Simulation summary

Ta4V (space group Fmmm), (010) surface, 4.6 Å film
functional: MACE-MPA-0 (machine-learned potential)
surface energy: 2.2 J/m2

wurtzite InN(11-20) (space group No. 186), 7.0 Å thick
functional: PBE+D4
remark: doubtful: it includes the strain energy of another functional's geometry
surface energy: 1.7 J/m2

Ni2MnGa (space group I4/mmm), (100) surface, 3.7 Å film
functional: vdW-DF-C09
remark: doubtful: it includes the strain energy of another functional's geometry
surface energy: 2.5 J/m2

cubic double perovskite NbYBa<sub>2</sub>O<sub>6</sub>(110), 6.0 Å thick
functional: r²SCAN
surface energy: 1.3 J/m2

Mg4Zn3O7 (space group C2/m), (100) surface, 9.5 Å film
functional: GGA-PBE
surface energy: 1.1 J/m2

CsCl-type AgSc(110), 7.2 Å thick
functional: MACE-MPA-0 (machine-learned potential)
surface energy: 1.1 J/m2

SrB6 (space group Pm-3m), (110) surface, 8.9 Å film
functional: GGA-PBE
surface energy: 2.8 J/m2

Cu<sub>2</sub>Pd<sub>5</sub>(100) (space group No. 12), 10.9 Å thick
functional: MEAM (force field)
surface energy: 1.3 J/m2

Al<sub>2</sub>Mg(0001) (space group No. 164), 14.3 Å thick
functional: GGA-PBE
surface energy: 0.9 J/m2

Sn<sub>2</sub>SSe(100) (space group No. 31), 4.1 Å thick
functional: GGA-PBE
surface energy: 0.2 J/m2

PtCo(001) (space group No. 12), 8.8 Å thick
functional: MEAM (force field)
surface energy: 2.5 J/m2

chalcopyrite GaCuSe<sub>2</sub>(110), 5.9 Å thick
functional: DFT-LDA
surface energy: 0.5 J/m2